DFT results

According to r²SCAN+rVV10, one Kr atom in Zr2Al2O7 in non-crystalline form (at one cell's bottleneck, in a ring of 2 Al, 3 Zr and 5 O atoms, centred 1.44 Å from the nearest atom of the undisturbed glass, closest contact Kr to O 2.47 Å, at the transition state) (remark: a learned potential made the glass; bonds of the glass change; a lower path may be missing) has a net Bader charge of the krypton atom of 0.01 e, a largest shift in position of a host atom of 1.23 Å and a strain energy E_strain of the host glass of 4.14 eV.

At the r²SCAN+rVV10 level, one Kr atom in Al2SiO5 in non-crystalline form (at rest in the deepest energy well of a single cell, centered 2.55 Å from the closest atom of the undisturbed matrix, with a closest contact of 2.76 Å between Kr and O) (remark: a learned potential made the glass; bonds of the glass change; counted from a lower form of the glass) shows a net Bader charge of the krypton atom of 0.00 e, a largest shift in position of a host atom of 1.53 Å and a strain energy E_strain of the host glass of 0.30 eV.